Computed values

DFT-r2SCAN run on amorphous SnO2, interstitial hydrogen atom (H(i)), mean over sites, Fermi level at the valence band's top, against H2 molecules (remark: the same calculation in HSE06 failed its lab check; a learned potential made the glass; only 1 of 6 sites gave a value) finished: formation energy for q = -1 = 1.46 eV
DFT-HSE06 run on amorphous InGaZnO4, F on O's site, mean over sites, Fermi level at the valence band's top, against F2 molecules and O2 molecules (remark: this method failed its lab check; a learned potential made the glass) finished: formation energy for q = +1 = -3.40 eV
DFT-r2SCAN run on amorphous ZrO2, niobium incorporated on the zirconium site (Nb(Zr)), mean over sites, Fermi level at the valence band's top, against bcc Nb and ω-Zr (remark: the same calculation in HSE06 failed its lab check; a learned potential made the glass) finished: formation energy for q = +1 = 0.02 eV, formation energy for q = 0 = 3.08 eV, formation energy for q = -1 = 6.72 eV
DFT-HSE06 run on amorphous AlN, chlorine incorporated on the nitrogen site (Cl(N)), mean over sites, Fermi level at the valence band's top, against Cl2 molecules and N2 molecules (remark: this method failed its lab check in oxides; a learned potential made the glass) finished: formation energy for q = +2 = -1.34 eV